Calculated properties

[SevenNet-l3i5 (machine-learned potential)] WO3 [Pm-3m, No. 221], -1.5% uniaxial strain along [001]: total energy per atom referenced to zero strain = 6.199 meV atom⁻¹, axial stress under uniaxial loading (tensile positive) = -9.402 GPa
[revPBE+D3(BJ)] BiTeCl [P63mc, No. 186], +1% biaxial strain in the (0001) plane: total energy per atom referenced to zero strain = 1.061 meV atom⁻¹, average in-plane stress (σxx + σyy)/2 (tensile > 0) = 0.532 GPa
[rev-vdW-DF2] beta-SnS [Cmcm, No. 63], -2.4% uniaxial strain along [001]: total energy per atom referenced to zero strain = 2.971 meV atom⁻¹, axial stress under uniaxial loading (tensile positive) = -1.614 GPa
[PET-OMAD-S (machine-learned potential)] Pb4S3Se [R-3m, No. 166], +1.5% shear strain between [1-100] and [0001]: total energy per atom referenced to zero strain = 0.823 meV atom⁻¹, shear stress = 0.658 GPa
[PET-MAD-S 1.6+D3(BJ) (machine-learned potential)] AlLaO3 [I4/mcm, No. 140], +2% biaxial strain in the (001) plane: total energy per atom referenced to zero strain = 9.693 meV atom⁻¹, average in-plane stress (σxx + σyy)/2 (tensile > 0) = 6.969 GPa
[PET-OMat-S (machine-learned potential)] Ga2TeSe, 2D sheet, +2% uniaxial strain along a shortest lattice vector: total energy per atom referenced to zero strain = 2.441 meV atom⁻¹, in-plane uniaxial stress (+ tensile, − compressive) = 1.110 N/m
[PET-OMat-S (machine-learned potential)] Pt2Ni2GeSi3 [Pm], +1% uniaxial strain along [100]: total energy per atom referenced to zero strain = 0.430 meV atom⁻¹, axial stress under uniaxial loading (tensile positive) = 1.059 GPa
[PET-MAD-S 1.6 (machine-learned potential)] Pd2Si [P-62m], -2.4% uniaxial strain along [1-100]: total energy per atom referenced to zero strain = 2.463 meV atom⁻¹, axial stress under uniaxial loading (tensile positive) = -2.283 GPa
[SevenNet-l3i5 (machine-learned potential)] InV2C [P63/mmc, No. 194], +1.5% biaxial strain in the (0001) plane: total energy per atom referenced to zero strain = 4.306 meV atom⁻¹, average in-plane stress (σxx + σyy)/2 (tensile > 0) = 3.356 GPa
[MACE-MPA-0 (machine-learned potential)] β-Mg2P2O7 [C2/m], -0.8% biaxial strain in the (001) plane: total energy per atom referenced to zero strain = 0.816 meV atom⁻¹, average in-plane stress (σxx + σyy)/2 (tensile > 0) = -1.500 GPa
[PET-MAD-S 1.6 (machine-learned potential)] Ta2O5 [Pmmn, No. 59], +1.5% biaxial strain in the (001) plane: total energy per atom referenced to zero strain = 9.029 meV atom⁻¹, average in-plane stress (σxx + σyy)/2 (tensile > 0) = 7.056 GPa
[CHGNet 0.3.0 (machine-learned potential)] wurtzite AlSb, +2.4% biaxial strain in the (0001) plane, other dimensions held: total energy per atom referenced to zero strain = 9.134 meV atom⁻¹, average in-plane stress (σxx + σyy)/2 (tensile > 0) = 1.837 GPa
[GGA-PBEsol] Cd4S2SeTe [R3m], +2% biaxial strain in the (0001) plane: total energy per atom referenced to zero strain = 5.419 meV atom⁻¹, average in-plane stress (σxx + σyy)/2 (tensile > 0) = 1.677 GPa
[GGA-PBEsol] rock-salt SnTe, +2% biaxial strain in the (110) plane, other dimensions held: total energy per atom referenced to zero strain = 7.736 meV atom⁻¹, average in-plane stress (σxx + σyy)/2 (tensile > 0) = 2.024 GPa
[PET-OMat-S (machine-learned potential)] ZnMgO2 [P4/mmm, No. 123], -1.5% uniaxial strain along [100]: total energy per atom referenced to zero strain = 1.711 meV atom⁻¹, axial stress under uniaxial loading (tensile positive) = -3.713 GPa
[PET-OMAD-S (machine-learned potential)] SnPbCs2I6 [P4/m, No. 83], -2% biaxial strain in the (001) plane: total energy per atom referenced to zero strain = 3.907 meV atom⁻¹, average in-plane stress (σxx + σyy)/2 (tensile > 0) = -0.719 GPa
[MACE-MPA-0 (machine-learned potential)] Ga2SbAs [P-4m2, No. 115], -3% biaxial strain in the (100) plane: total energy per atom referenced to zero strain = 16.67 meV atom⁻¹, average in-plane stress (σxx + σyy)/2 (tensile > 0) = -3.404 GPa
[GGA-PBE] Zn5Hg2S6Se [R3m, No. 160], -1.5% biaxial strain in the (0001) plane: total energy per atom referenced to zero strain = 3.721 meV atom⁻¹, average in-plane stress (σxx + σyy)/2 (tensile > 0) = -1.714 GPa
[GGA-PBE] HgCdPCl [Pmm2, No. 25], +2.4% biaxial strain in the (010) plane: total energy per atom referenced to zero strain = 4.609 meV atom⁻¹, average in-plane stress (σxx + σyy)/2 (tensile > 0) = 1.127 GPa
[PET-MAD-S 1.6 (machine-learned potential)] GeSi3 [P-4m2, No. 115], +2% biaxial strain in the (100) plane, other dimensions held: total energy per atom referenced to zero strain = 10.14 meV atom⁻¹, average in-plane stress (σxx + σyy)/2 (tensile > 0) = 3.756 GPa
[MACE-MPA-0 (machine-learned potential)] ZnSiO3 [R32, No. 155], +1% biaxial strain in the (0001) plane: total energy per atom referenced to zero strain = 2.566 meV atom⁻¹, average in-plane stress (σxx + σyy)/2 (tensile > 0) = 4.373 GPa
[PET-OMat-S+D3(BJ) (machine-learned potential)] ZrHfO4 [P-3m1, No. 164], +4.5% shear strain between [1-100] and [11-20]: total energy per atom referenced to zero strain = 11.93 meV atom⁻¹, shear stress = 6.165 GPa
[MEAM (force field)] Mo [Im-3m], +2.4% biaxial strain in the (001) plane, other dimensions held: total energy per atom referenced to zero strain = 33.20 meV atom⁻¹, average in-plane stress (σxx + σyy)/2 (tensile > 0) = 13.40 GPa
[r2SCAN meta-GGA] SiGe5N8 [Cc], -2.4% biaxial strain in the (001) plane: total energy per atom referenced to zero strain = 17.20 meV atom⁻¹, average in-plane stress (σxx + σyy)/2 (tensile > 0) = -9.682 GPa
[MEAM (force field)] Ni2FeMn [Pmmm, No. 47], -3.6% uniaxial strain along [001], other dimensions held (remark: doubtful: it relaxed to a cell whose proportions differ from the given one's by over 8%): total energy per atom referenced to zero strain = 14.43 meV atom⁻¹, axial stress under uniaxial loading (tensile positive) = -11.79 GPa
[PET-OMat-S (machine-learned potential)] Al9CuAg2 [P4/mmm, No. 123], +2.4% biaxial strain in the (001) plane: total energy per atom referenced to zero strain = 5.148 meV atom⁻¹, average in-plane stress (σxx + σyy)/2 (tensile > 0) = 2.146 GPa
[MACE-MPA-0 (machine-learned potential)] Cd4S3Se [Pmm2, No. 25], +1.6% biaxial strain in the (001) plane, other dimensions held: total energy per atom referenced to zero strain = 4.189 meV atom⁻¹, average in-plane stress (σxx + σyy)/2 (tensile > 0) = 1.487 GPa
[GGA-PBEsol] SnGeTe2 [Cm, No. 8], -0.5% biaxial strain in the (100) plane: total energy per atom referenced to zero strain = 0.729 meV atom⁻¹, average in-plane stress (σxx + σyy)/2 (tensile > 0) = -0.410 GPa
[DFT-LDA] InAl3 [I4/mmm, No. 139], -2% biaxial strain in the (001) plane (remark: doubtful: the k-mesh, or the interpolation on it, may be too coarse): total energy per atom referenced to zero strain = 1.656 meV atom⁻¹, average in-plane stress (σxx + σyy)/2 (tensile > 0) = -0.384 GPa
[GFN1-xTB (tight binding)] TiSSe, 2D sheet, +1.2% biaxial strain in its plane: total energy per atom referenced to zero strain = 1.283 meV atom⁻¹, mean normal membrane stress (tension positive) = 0.552 N/m
[PBE+D3(BJ)] Ga4Se3S [P3m1, No. 156], -2.4% biaxial strain in the (0001) plane: total energy per atom referenced to zero strain = 10.91 meV atom⁻¹, average in-plane stress (σxx + σyy)/2 (tensile > 0) = -3.074 GPa
[GGA-PBE] Sr2Cs5As3 [I4/mmm, No. 139], +1.5% biaxial strain in the (100) plane: total energy per atom referenced to zero strain = 1.334 meV atom⁻¹, average in-plane stress (σxx + σyy)/2 (tensile > 0) = 0.327 GPa